First-principles data

The recoil ejection of RuCl from the surface of initially bare Ru(0001), then modified (added Cl: 5.3 per nm²) (kick along the outward normal to the group fragment of 1 Ru and 1 Cl as a whole with ligands that it shared with its neighbours, which has 9 Ru-Ru and 2 Cl-Ru bonds to the surface and whose Ru lies 1.96 Å below the highest atom, 0.76 nm² cell at 0 K) was studied in r2SCAN, where its mean length of its Ru–Ru bonds with the surface prior to the kick equals 2.65 Å, its mean length of its Cl-Ru bonds to the surface before the kick equals 2.50 Å, its Ru-Cl interatomic distance within the group, before the kick equals 2.49 Å, its group Bader charge q_Bader before recoil equals -0.35 e, its net Bader charge of the kicked ruthenium atom prior to recoil equals 0.11 e and its pre-recoil average Bader net charge of the ruthenium atoms bonded to it equals 0.09 e.